DFT results

formula  symmetry  case  theory  net magnetic moment μ [Bohr magnetons per atom]
tetragonal BaCoP2V  I-4m2  at 6 GPa  LAK  0.50
tetragonal Ag2CrPt9  P4/mmm  FM ordering  r2SCAN  0.29
Sr2NiO2ClI  I4mm  -  LDA  0.11
monoclinic Mg2O8V3  C2/m  +1.5% equibiaxial strain in (001)  WC  0.08